Simulation summary

Y2HfTiN2O4 in C2
functional: r2SCAN+D3(BJ)
remark: doubtful: the cell and its end members may not have kept one structure
mixing enthalpy with respect to I212121 YTiNO2 and I212121 YHfNO2: 8.461 meV/atom